DFT results

Task: estimate the r2SCAN+DMFT at 600 K with J = 1.2 eV and a fixed double counting result for CoPt3 (space group Pm-3m) (j: 1.2, double counting: fixed, bands: r2scan, kelvin: 600) (remark: with mostly assumed scattering).
Answer: paramagnet's power factor at 600 K by DMFT 0.4 μW/(cm K²) and paramagnet's electronic thermal conductivity at 600 K by DMFT 44.0 W/(m K)

Task: estimate the G0W0@HSE06 with spin-orbit coupling result for cubic Co$_3$Ge$_7$ (cobalt germanide) (space group #229) (start: HSE06).
Answer: margin of the class by G0W0 0.09 eV and inversion energy by G0W0 (negative if inverted) 0.09 eV

Task: estimate the r2SCAN+rVV10 result for orthorhombic AlH$_2$SBr$_3$ (space group #31).
Answer: magnetic moment 0.0 μB per atom

Q: What does strained cells' stresses (r2SCAN+rVV10) give for tetragonal Mg$_2$HgCdSe$_4$ (magnesium mercury cadmium selenide) (space group #121)?
A: The longitudinal modulus, as AMSET was given it is 73 GPa.

Task: estimate the r2SCAN+U result for orthorhombic NaCoO$_2$ (sodium cobalt oxide) (space group #33).
Answer: formation energy -1.4 eV per atom

Task: estimate the r²SCAN result for tetragonal Sc$_2$WO$_6$ (scandium tungsten oxide) (space group #136).
Answer: magnetic moment 0.0 μB per atom

Q: What does HSE06 give for cubic Zr-Ru-Os-Sn compound ZrRuOsSn (space group #216)?
A: The calculated least direct gap is 0.87 eV.

Task: estimate the HSE06 result for rhombohedral CdPdO$_3$ (cadmium palladium oxide) (space group #148).
Answer: calculated band gap 2.5 eV